{"formula": "TiPd2Zn3", "sg": "P4mm", "case": "(110) surface, 6.7 Å film", "xc": "DFT-HSE06", "remark": "doubtful", "vacuum work function [eV]": 4.40}
{"formula": "IrPtGe2", "sg": "P21/m", "case": "neutral Pt vacancy, 32-atom cell, from the pure elements", "xc": "vdW-DF2", "remark": "doubtful: it includes the strain energy of another functional's geometry", "formation enthalpy [eV]": 0.15}
{"formula": "Sr2Rh2Ga3", "sg": "C2/m", "case": "Ir substituting for Rh, 1 in 8", "xc": "DFT-HSE06", "remark": "doubtful: it includes the strain energy of another functional's geometry", "energy of substitution [eV]": 0.26}
{"formula": "PbTi3O7", "sg": "P2_1/m, #11", "case": "In_Pb, sublattice concentration 1/4", "xc": "DFT-PBEsol", "remark": "doubtful: the cell isn't fully relaxed", "energy of substitution [eV]": 0.75}
{"formula": "Cd2ZnS2Se", "sg": "Cm", "case": "neutral Se vacancy (site 2 of 2), 24-atom cell, from the pure elements", "xc": "DFT-PBEsol", "remark": "doubtful: it relaxed to a cell whose proportions differ from the given one's by over 8%", "formation enthalpy [eV]": 2.28}
{"formula": "SrCuRhSb2", "sg": "P4/nmm, #129", "case": "(100) surface plane, film thickness 6.8 Å", "xc": "WC", "specific surface energy [J/m^2]": 0.94}
{"formula": "Hf2TiSi2", "sg": "C2/m, #12", "xc": "DFT-r2SCAN", "calculated band gap [eV]": 0.00}
{"formula": "Ag2HgGeS3Se", "sg": "Cm, #8", "xc": "DFT-r2SCAN", "average electron effective mass [m_e]": 0.09}